Calculated properties

At the r2SCAN+rVV10 level, the etch step (*NH)SiF(CH3)2 + HCl(g) → *NH2 + SiClF(CH3)2(g) (HCl breaking the last Si-N back bond) on α-cristobalite SiO2(101) with 4.9 single silanols per nm² (1.63 nm² cell) (remark: a proton is already shared or passed in the adsorbed state) shows a zero-point correction to the adsorption energy before reaction of 0.15 eV.

According to r2SCAN+rVV10, the reaction O-H* + Ta(NMe2)5 → O-Ta(NMe2)4* + HNMe2 (first ligand exchange) on amorphous InGaZnO4 with 6.9 OH per nm² (1.16 nm² cell) (remark: one patch of a glass that a learned potential made) has a zero-point correction to the adsorption energy before reaction of -0.04 eV.

According to r2SCAN+rVV10, the reaction Sn(NMe2)4 → Sn(NMe2)3* + NMe2* (dissociative adsorption) on bare Si(100)-p(2×2) with buckled dimers (lateral cell size 1.18 nm²) has a zero-point correction to the adsorption energy before reaction of 0.00 eV and a zero-point correction to the reaction energy (from the separated reactants to the product) of 0.05 eV.